Q: What does PET-OMat-S (machine-learned potential) give for Ta4InGeN2 (P-6m2, #187)?
A: The bulk modulus K is 159 GPa.

Q: What does PBEsol give for RbTaSICl3 (P1)?
A: The bulk modulus K is 8 GPa.